Task: estimate the PET-OMAD-S (machine-learned potential) result for a neutral Ga vacancy in Mo6GaAl (Pm-3) (32-atom cell, from the pure elements).
Answer: formation energy E_f 3.93 eV

Q: What does DFT (r2SCAN) give for V(Ge)^{×} in Ge1 Si5 (Imm2, no. 44) (cell size N_atoms = 30)?
A: The average outward relaxation of the first-neighbor shell around the defect is -0.237 Å and the maximum host-atom displacement is 0.487 Å.

Task: estimate the DFT (PBEsol) result for an ordered Sc0.5Al0.5N(11-20) slab (R-3m, no. 166) (thickness t = 7.6 Å).
Answer: calculated bandgap 0.62 eV

Task: estimate the DFT (PBE) result for an Al1 In1 O3(11-20) slab (R3c, no. 161) (thickness t = 10.4 Å).
Answer: IP 6.59 eV

Task: estimate the DFT (PBE) result for Al12 Mo1 (Im-3, no. 204).
Answer: volume 16.8 A^3/atom

Task: estimate the DFT (r2SCAN) result for V(Mg)^{×} (site 2 of 2) in Ge1 Mg2 O6 Ti1 (R3, no. 146) (40-atom simulation cell, with respect to the elemental phases).
Answer: formation energy E_f 9.72 eV

Task: estimate the DFT (PBE) result for Mo1 Se1 Te1 (P63mc, no. 186).
Answer: harmonic average of the effective mass of holes over crystal directions 1.087 m0

Q: What does PBE+D3(BJ) give for a two-dimensional structure of S2 W1 (P63/mmc, no. 194) (2 ML)?
A: The energy of cleavage is 0.58 J m-2.

Q: What does SevenNet-l3i5 (machine-learned potential) give for Se(Te) (next to 3 Sb) in In1 S1 Sb1 Te2 (R3m, no. 160) (on 1 of 14 sublattice sites) (remark: doubtful: it includes the strain energy of another functional's geometry)?
A: The substitution energy E_sub is -0.22 eV.

Measurements on undoped Ga2O3 (α, corundum, R-3c) find a band gap of 5.1 eV.
Q: What does WC give for Sn(Ga) in corundum-type Ga2O3 (on 1 of 16 sublattice sites)?
A: The calculated largest energy gap near the Fermi level is 2.251 eV and the calculated HOMO-LUMO energy gap ΔEHL is 0.000 eV.

Q: What does MACE-MPA-0 (machine-learned potential) give for V(Si)^{×} (10-fold site) in Ni1 Si4 Ti1 (R-3m, no. 166) (24-atom simulation cell, with respect to the elemental phases)?
A: The formation energy E_f is 1.42 eV.

Q: What does DFT (PBEsol) give for the (100) surface of Mg2Sn3O8 (C2/m) (4.9 Å film)?
A: The IP is 6.06 eV.

Q: What does r2SCAN+D3(BJ) give for a two-dimensional structure of Bi1 S3 Sb3 Te3 (Cm, no. 8) (1 ML) (remark: doubtful)?
A: The IP is 5.46 eV.

Q: What does r2SCAN+rVV10 give for C3 Hf2 Zr1 (P-3m1, no. 164)?
A: The average DOS within approximately ±0.2 eV of the Fermi level is 0.122 states/eV per atom.

Task: estimate the HSE06@PBE result for a two-dimensional structure of ordered GaSe0.5S0.5 (P3m1, no. 156) (3 ML) (remark: doubtful).
Answer: IP 6.32 eV

Task: estimate the DFT (r2SCAN) result for a Cu1 O3 Sr2(001) slab (Immm, no. 71) (thickness t = 12.7 Å).
Answer: E_surf 0.72 J m-2